Simulation summary

Crystal; Symmetry; Case; Theory; Remark; Work-function shift Δφ with respect to the clean surface [eV]
copper; #225; Ru impurity on the (111) surface, 12.4 Å terraces separated by type-A steps on unreconstructed (557), with one Ru atom adsorbed in a threefold fcc terrace hollow for every 7.6 Å of step; PBEsol; converged only to about 0.04 eV; -0.33
ruthenium; #194; Sn impurity on the (0001) surface, close-packed A step with fourfold microfacet, stepped (01-19) without reconstruction (A and B steps alternate, average terrace width 10.5 Å), substitutional Sn_Ru in the topmost layer at the terrace center, 8.1 Å of step per Sn; PBEsol; converged only to about 0.04 eV; -0.04